| formula | space group | system | method | remark | result |
|---|---|---|---|---|---|
| Ta2Ni2Sn | Cmmm | - | r²SCAN | without LO-TO splitting | highest optical phonon frequency at Γ 301 1/cm |
| TiCu2Ir | P4mm | on the lattice of TiCu2Al | r²SCAN | - | density of electronic states g(E) within roughly 0.2 eV on either side of the Fermi level 0.717 states/eV per atom; Fermi velocity averaged over the Fermi surface 3.167 10⁵ m/s; direction-averaged Drude plasma frequency 4.189 eV; Drude plasma frequency for light polarized in the basal plane 4.009 eV; ω_p ∥ c 4.528 eV; directionally averaged resistivity–mean free path product 10.80 10⁻¹⁶ Ω m² |
| K2CdSnO4 | I-4 | - | MACE-MPA-0 (machine-learned potential) | doubtful: it relaxed to a cell whose proportions differ from the given one's by over 8% | Voigt–Reuss–Hill shear modulus 12.78 GPa; Young's modulus (Voigt–Reuss–Hill average) 34.65 GPa; elastic tensor component C11 83.70 GPa; elastic tensor component C12 29.17 GPa; elastic tensor component C13 36.16 GPa; elastic tensor component C33 35.22 GPa |
| LaPd2B2C | I4/mmm | - | GGA-PBEsol | - | intrinsic resistivity at 300 K 20 μΩ·cm |
| ordered AlP0.5As0.5 | P-4m2 | +2.4% uniaxial strain along [001], other dimensions held | r²SCANh | - | calculated band gap 2.0 eV |
| LiScPtSn | F-43m | +2% biaxial strain in the (001) plane | HSEsol | - | calculated direct band gap 1.663 eV |
| NiCuP2 | P-3m1 | - | PBEsol+DMFT | - | maximum long-time d-shell magnetic moment in the paramagnetic phase 0.029 μB; maximum equal-time d-shell moment 1.010 μB; m*/m_band 1.056 |
| TiMoCAs | P63mc | - | r²SCAN+SOC | - | average volume per atom 13 A^3/atom |
| TaNb2Mo3 | P2/m | - | rev-vdW-DF2 | - | density of electronic states g(E) within roughly 0.4 eV on either side of the Fermi level 0.738 states/eV per atom |
| CsPdCl3 | C2/m | - | GGA-PBEsol | - | v_t (polycrystal) 0.926 km s⁻¹; θ_D from elastic constants 97.44 K |
| CuSiAsSe | R3m | - | HSE | - | heat of formation -0.3 eV per atom |
| orthorhombic barium indate | - | +2% biaxial strain in the (001) plane | r²SCAN | doubtful | mean high-frequency relative permittivity 4.192; long-wavelength index of refraction (isotropic average) 2.047 |